1. Al₃O₃N(101̄0) slab (R3̄m, no. 166): r²SCAN surface energy γ 2.14 J/m²
2. W₂LaAsO₉ (C2/c, no. 15): r²SCAN cell volume per atom 17.0 A^3/atom